Formula  Symmetry  Method  Result
MnCoRhSn  Pmmm  OFR2  cell volume per atom 14 Å3/atom
Y3NO3  R-3m  r2SCAN+rVV10  cell volume per atom 16 Å3/atom
ScAgPtZn  F-43m  MS1  ΔHf -0.6 eV/atom
HgCd3SeTe3  P3m1  Stillinger-Weber (force field)  B0 45 GPa